Computed values

Calculations on the aqueous cleavage of the Si-Si bond of Si(NH2)3-SiH3 (a cluster model of silicon-rich nitride) by water (associative mechanism, in pure water, 3 extra water molecules treated explicitly) with r²SCAN-D4/SMD//B3LYP-D4 (remark: this method missed its lab check) yield a free energy of activation ΔG_act (25 °C, max. rise from reactants or any prior minimum) of 72.2 kJ/mol and a common logarithm of the transition-state theory (TST) rate per bond per second in pure water at 25 °C of 0.2. Calculations on the etch step (*CH2)Si(CH3)3 + HF(g) + NH3(g) → *CH3 + NH3(g) + SiF(CH3)3(g) (HF breaking the last Si-C back bond, with NH3 as the proton's relay) on hydroxylated α-cristobalite SiO₂(101) (4.9 OH/nm², single silanols) (periodic slab with a lateral area of 1.63 nm²) with HSE06-D3(BJ)//r²SCAN+rVV10 (remark: the saddle covers only part of the step) yield a calculated electronic band gap of the thin slab in the transition structure, with surface states included of 5.61 eV. Calculations on the reaction TiCl3* → TiCl2* + Cl* (further dissociation; following TiCl4 → TiCl3* + Cl*; the grafted Ti is bonded to two O of the surface) on bare m-HfO₂(1̄11) (1.31 nm² slab cell) with HSE06-D3(BJ)//r²SCAN+rVV10 (remark: not checked against measurements) yield a reaction energy ΔE of -0.13 eV. With r²SCAN ΔSCF on HSE06 geometries, we obtain for a Si atom (bonded to 4 Si at 2.34 to 2.62 Å; 0.6 Å from the defect's centre; 4.2 Å into the Si from the interface) at a Si vacancy (charge 0; 4.6 Å into the Si from the interface) in a stack of HfO₂ film on the Si(001) substrate (remark: atoms' shifts narrowly missed their lab check; one small model of the interface; atoms move off their sites; the defect has rebonded away from its first site; the frozen core made Si's shifts 12% too large in test molecules) a ΔE_B(Si 2p) referenced to the mean E_B inside the Si without the defect of 0.36 eV.